Computed values

- La2CoNiSe6 (R-3), +3% shear strain between [1-100] and [0001]: GGA-PBE average distance from each atom to its closest neighbor 2.570 Å, shortest Ni–neighbor distance in the first coordination shell 2.478 Å, maximum first-shell bond length around nickel 2.540 Å
- Bi<sub>4</sub>Sb<sub>2</sub>Te<sub>9</sub>, two-dimensional crystal, isotropic in-plane strain of -0.5%: GGA-PBEsol average distance from each atom to its closest neighbor 3.035 Å, geometric thickness (center to center of the outermost atoms) 7.544 Å, shortest Te–neighbor distance in the first coordination shell 2.960 Å, maximum first-shell bond length around tellurium 3.229 Å
- InSb<sub>3</sub>Te<sub>6</sub>, two-dimensional crystal, using the BiSb<sub>3</sub>Te<sub>6</sub> cell parameters: GGA-PBE average distance from each atom to its closest neighbor 3.017 Å, geometric thickness (center to center of the outermost atoms) 7.292 Å, mean bond length between the In site and its 6 nearest neighbours 3.060 Å
- monoclinic Zr<sub>2</sub>V<sub>2</sub>WRe (C2/m), under +1.5% shear between [010] and [100]: GGA-PBEsol average distance from each atom to its closest neighbor 2.741 Å, shortest V–neighbor distance in the first coordination shell 2.581 Å, maximum first-shell bond length around vanadium 2.629 Å
- monoclinic Cs<sub>2</sub>O<sub>6</sub>IBr (Cm), (001) plane strained biaxially by -3%, remaining dimensions unchanged: GGA-PBEsol average distance from each atom to its closest neighbor 2.023 Å, shortest O–neighbor distance in the first coordination shell 1.678 Å, maximum first-shell bond length around oxygen 1.837 Å
- VMoS<sub>4</sub>, two-dimensional crystal: GGA-PBE average distance from each atom to its closest neighbor 2.378 Å, geometric thickness (center to center of the outermost atoms) 3.123 Å, a-axis lattice constant 3.186 Å, b-axis lattice constant 11.06 Å, mean bond length between the V site and its 6 nearest neighbours 2.364 Å
- MnFeNi2 (Pmm2), -3.6% uniaxial strain along [100], other dimensions held: GGA-PBEsol (remark: doubtful) average distance from each atom to its closest neighbor 2.355 Å, shortest Fe–neighbor distance in the first coordination shell 2.355 Å, maximum first-shell bond length around iron 2.513 Å
- Pb2SnHfO6 (R3m), -4.5% uniaxial strain along [11-20], other dimensions held: GGA-PBE average distance from each atom to its closest neighbor 2.119 Å, shortest O–neighbor distance in the first coordination shell 2.009 Å, maximum first-shell bond length around oxygen 2.145 Å